Within r²SCAN, ScMg2Bi in P4/mmm is found to have an unscreened Drude plasma energy of 5.40 eV, a lowest-energy plasmon of 12.78 eV, a solar absorptance αs (opaque) of 40 %, a T_vis of a 10 nm film of 25 %, an energy width ΔE of the hyperbolic window of 0.00 eV and a mean imaginary part of the interband dielectric function from 800 to 2500 nm of 21.